{"compound": "zinc-blende SiGe", "space_group": "F-43m, No. 216", "system": "point defect Re_Si, an ordered alloy, charge +1, spin 1, about Td symmetry, nucleus: Si with 4 Ge at 2.40 to 2.41 Å, 3.96 Å from the atom with the most spin, mean of 12 alike", "method": "HSE06", "remark": "a mean over unlike nuclei or directions; the isotropic part lacks core polarization", "²⁹Si A-tensor principal component of least magnitude [MHz]": -12.0, "²⁹Si hyperfine parameter A2 (principal values ordered by magnitude) [MHz]": -12.0, "silicon-29 hyperfine interaction along the principal axis of strongest coupling [MHz]": -16.0}
{"compound": "monoclinic ZrO2", "space_group": "P21/c, No. 14", "system": "Va_O-Si_Zr pair, charge -1, spin 1/2, on the O site with 3 Zr at a mean 2.09 Å, about C1 symmetry, nucleus: Si with 2 O at 1.69 to 1.72 Å and 1 Zr at 2.77 Å, part of the defect and with the most spin", "method": "HSE06", "remark": "the isotropic part lacks core polarization", "²⁹Si A-tensor principal component of least magnitude [MHz]": -634, "²⁹Si hyperfine parameter A2 (principal values ordered by magnitude) [MHz]": -645, "silicon-29 hyperfine interaction along the principal axis of strongest coupling [MHz]": -819}
{"compound": "c-Si", "system": "point defect Cu_i, charge 0, spin 1/2, about Td symmetry, nucleus: Si with 4 Si at 2.36 to 2.39 Å and 1 Cu at 2.71 Å, 2.71 Å from the atom with the most spin, mean of 6 alike", "method": "HSE06", "remark": "probably depends on the cell's size; the isotropic part lacks core polarization", "²⁹Si A-tensor principal component of least magnitude [MHz]": -21.0, "²⁹Si hyperfine parameter A2 (principal values ordered by magnitude) [MHz]": -21.5, "silicon-29 hyperfine interaction along the principal axis of strongest coupling [MHz]": -22.1}
{"compound": "3C-SiC", "space_group": "F-43m, No. 216", "system": "point defect Ag_Si, 3C polytype, charge 0, spin 3/2, about Td symmetry, nucleus: Si with 4 C at 1.89 Å, 5.34 Å from the atom with the most spin, mean of 12 alike", "method": "HSE06", "remark": "the isotropic part lacks core polarization", "²⁹Si A-tensor principal component of least magnitude [MHz]": 0.41, "²⁹Si hyperfine parameter A2 (principal values ordered by magnitude) [MHz]": 0.52, "silicon-29 hyperfine interaction along the principal axis of strongest coupling [MHz]": 0.57}
{"compound": "sinoite (Si2N2O)", "system": "B_Si-Al_Si pair, charge 0, spin 1, about C1 symmetry, nucleus: Si with 1 O at 1.62 Å and 3 N at 1.70 to 1.77 Å, 1.77 Å from the atom with the most spin", "method": "HSE06", "remark": "the isotropic part lacks core polarization", "²⁹Si A-tensor principal component of least magnitude [MHz]": 14.4, "²⁹Si hyperfine parameter A2 (principal values ordered by magnitude) [MHz]": 14.5, "silicon-29 hyperfine interaction along the principal axis of strongest coupling [MHz]": 14.8}
{"compound": "β-Si3N4", "space_group": "P63/m, No. 176", "system": "point defect Hg_Si, charge -1, spin 1/2, about Cs symmetry, nucleus: Si with 4 N at 1.66 to 1.75 Å, 4.17 Å from the atom with the most spin, mean of 2 alike", "method": "HSE06", "remark": "the isotropic part lacks core polarization", "²⁹Si A-tensor principal component of least magnitude [MHz]": 1.60, "²⁹Si hyperfine parameter A2 (principal values ordered by magnitude) [MHz]": 3.26, "silicon-29 hyperfine interaction along the principal axis of strongest coupling [MHz]": 3.58}
{"compound": "α-quartz SiO2", "space_group": "P3221, No. 154", "system": "Sn_Si-P_Si pair, charge 0, spin 1/2, about C1 symmetry, nucleus: Si with 4 O at 1.59 to 1.63 Å, 3.34 Å from the atom with the most spin", "method": "HSE06", "remark": "the isotropic part lacks core polarization", "²⁹Si A-tensor principal component of least magnitude [MHz]": -17.2, "²⁹Si hyperfine parameter A2 (principal values ordered by magnitude) [MHz]": -17.3, "silicon-29 hyperfine interaction along the principal axis of strongest coupling [MHz]": -20.6}
{"compound": "rutile GeO2", "space_group": "P42/mnm", "system": "N on O's site next to Si on Ge's site, charge 0, spin 1/2, about C2v symmetry, nucleus: Si with 5 O at 1.80 to 1.81 Å and 1 N at 1.89 Å, part of the defect, 1.89 Å from the atom with the most spin", "method": "HSE06", "remark": "the isotropic part lacks core polarization", "²⁹Si A-tensor principal component of least magnitude [MHz]": 27.5, "²⁹Si hyperfine parameter A2 (principal values ordered by magnitude) [MHz]": 27.6, "silicon-29 hyperfine interaction along the principal axis of strongest coupling [MHz]": 27.7}
{"compound": "HfZrO4", "space_group": "Pc, No. 7", "system": "Si_Hf-Si_Hf pair, polar orthorhombic phase, Hf and Zr in alternate (001) planes, charge -1, spin 1/2, about C1 symmetry, nucleus: Si with 4 O at 1.66 to 1.70 Å, part of the defect, 3.55 Å from the atom with the most spin", "method": "HSE06", "remark": "this charge is never the stable one; the isotropic part lacks core polarization", "²⁹Si A-tensor principal component of least magnitude [MHz]": -0.16, "²⁹Si hyperfine parameter A2 (principal values ordered by magnitude) [MHz]": 0.48, "silicon-29 hyperfine interaction along the principal axis of strongest coupling [MHz]": 0.95}
{"compound": "HfSiO4", "space_group": "I41/amd, No. 141", "system": "point defect Fe_Hf, charge -2, spin 2, about D2d symmetry, nucleus: Si with 4 O at 1.60 to 1.64 Å, 3.6 Å from the atom with the most spin, mean of 4 alike", "method": "HSE06", "remark": "the isotropic part lacks core polarization", "²⁹Si A-tensor principal component of least magnitude [MHz]": -2.00, "²⁹Si hyperfine parameter A2 (principal values ordered by magnitude) [MHz]": -2.14, "silicon-29 hyperfine interaction along the principal axis of strongest coupling [MHz]": -3.41}
{"compound": "monoclinic HfO2", "space_group": "P21/c, No. 14", "system": "Si_Hf-F_O pair, charge 0, spin 1/2, on the O site with 3 Hf at a mean 2.08 Å, about C1 symmetry, nucleus: Si with 3 O at 1.68 to 1.72 Å, part of the defect and with the most spin", "method": "HSE06", "remark": "the isotropic part lacks core polarization", "²⁹Si A-tensor principal component of least magnitude [MHz]": -1842, "²⁹Si hyperfine parameter A2 (principal values ordered by magnitude) [MHz]": -1842, "silicon-29 hyperfine interaction along the principal axis of strongest coupling [MHz]": -2013}